{"compound": "scandium bromide", "space_group": "P63/mcm", "method": "r²SCAN+rVV10", "formation energy [eV per atom]": -1.89, "experiment": "ScBr3 (R-3): formation enthalpy -743.1 kJ/mol, or -1.925 eV/atom (298 K)"}
{"compound": "1T-germanium disulfide", "space_group": "P-3m1", "method": "r²SCAN+rVV10", "formation energy [eV per atom]": -0.29, "experiment": "GeS2 (phase not stated): formation enthalpy -125.4 kJ/mol (298 K)"}
{"compound": "Sc2LuNdO6", "space_group": "Pmc21", "method": "r2SCAN meta-GGA", "formation energy [eV per atom]": -3.79}
{"compound": "Be3Ru2Ge", "space_group": "P4/mmm", "method": "GGA-PBEsol", "formation energy [eV per atom]": -0.15}
{"compound": "Ga2MgGeN4", "space_group": "I-42m", "method": "HSE06 hybrid DFT", "formation energy [eV per atom]": -0.57}
{"compound": "Hg2Pt5Ti", "space_group": "P4/mmm", "method": "r2SCAN meta-GGA", "formation energy [eV per atom]": -0.47}
{"compound": "rock-salt calcium polonide", "method": "HSE06 hybrid DFT", "formation energy [eV per atom]": -1.59}
{"compound": "Ti2Te2S", "space_group": "R-3m", "method": "r²SCAN+rVV10", "formation energy [eV per atom]": -1.14}
{"compound": "Mn2BaTe5", "space_group": "P4/nmm", "method": "r²SCAN+rVV10", "formation energy [eV per atom]": -0.69}
{"compound": "VOF3", "space_group": "I41/a", "method": "r2SCAN meta-GGA", "formation energy [eV per atom]": -2.86}
{"compound": "InAuCuSb", "space_group": "P3m1", "method": "r2SCAN meta-GGA", "formation energy [eV per atom]": -0.13}
{"compound": "Re2WZr6", "space_group": "Cmcm", "method": "revTPSS", "formation energy [eV per atom]": -0.04}